DFT results

[ωB97M-V//ωB97X-D3(BJ)] gas-phase dissociation InMe(iBu) → InMe + iBu (remark: not checked against measurements): bond dissociation energy at 0 K = 0.98 eV
[r2SCAN-D4//ωB97X-D3(BJ)] the gas-phase dissociation InH2(NH3) → InH(NH3) + H (remark: not checked against measurements): bond dissociation energy at 0 K = 1.77 eV